We ran r²SCAN on Ba$_{3}$P$_{2}$O$_{2}$S$_{6}$ (space group P$\bar{3}$m1) and found that its volume is 24.8 Å³ per atom.